With MACE-MPA-0 (machine-learned potential), we obtain for tetragonal strontium magnesium telluride Sr4MgTe5 (I4/mmm, tetragonal) an elastic modulus C44 of 16.98 GPa, a Poisson's ratio νH in the Hill approximation of 0.243, a polycrystalline P-wave velocity of 3.735 km/s, a vt (polycrystal) of 2.175 km/s and a Debye characteristic temperature from elastic data of 217.8 K.
With MACE-MPA-0 (machine-learned potential), we obtain for tetragonal yttrium copper nickel germanide YCuNiGe2 (I-4m2, tetragonal) an elastic modulus C44 of 55.04 GPa, a Poisson's ratio νH in the Hill approximation of 0.305, a polycrystalline P-wave velocity of 4.919 km/s, a vt (polycrystal) of 2.606 km/s and a Debye characteristic temperature from elastic data of 339.6 K.